Calculated properties

bare (0001) surface of α-Al₂O₃, C atom (bonded to O and S, and to O of the surface) of intact adsorbed COS, at a coverage of 0.73/nm² | r2SCAN ΔSCF on r2SCAN+rVV10 geometries (remark: not checked against measurements; less sure, as electrons probably drifted into a level that the hole pulls down) | ΔBE(C 1s) vs. C bonded to O and S in COS(g) -0.85 eV | core-hole screening contribution to the C 1s binding-energy shift relative to C bonded to O and S in gaseous COS -1.83 eV
hydroxylated monoclinic HfO₂ (1̄11) facet with 2.3 terminal OH and 2.3 μ-OH groups per nm², C atom (bonded to 3 H and C; one of 3 alike) of intact adsorbed tBuOH, at a coverage of 0.76/nm² | r2SCAN ΔSCF on r2SCAN+rVV10 geometries (remark: not checked against measurements) | core-level C 1s binding-energy shift (relative to C bonded to 3 H and C in gaseous tBuOH) -0.50 eV | initial-state part of the C 1s shift (relative to C bonded to 3 H and C in gaseous tBuOH) 0.65 eV | final-state (screening) part of the C 1s shift (relative to C bonded to 3 H and C in gaseous tBuOH) -1.15 eV
F-terminated amorphous SiO₂ (4.1 F nm⁻²), C atom (bonded to 3 H and C) of intact adsorbed BuNH2, at a coverage of 0.69/nm² | HSE06 ΔSCF on r2SCAN+rVV10 geometries (remark: not checked against measurements; one small patch, and a learned potential made the glass; the surface is metastable, as it has a lower form) | core-level C 1s binding-energy shift (relative to C bonded to 3 H and C in gaseous BuNH2) 0.23 eV